compound	space group	theory	formation energy [eV/atom]
Cs2KBr3	P-3m1	r²SCAN+rVV10	-2.0
Co₂PuCl₈	P-1	r²SCAN+U+rVV10	-1.5
ordered K₂MgSn₀.₅Ge₀.₅	Amm2	r²SCAN	-0.2
Sr₂AgCuF₈	P-1	r²SCAN	-2.9
Hf8C3P2N3	P-3m1	r²SCAN	-1.4
Fe₂GaSi	P4/mmm	r²SCAN	-0.1
Sc₃Cu₆Ga₅	Immm	r²SCAN	-0.4
TlHgGaCl₄	C2/m	r²SCAN+rVV10	-1.1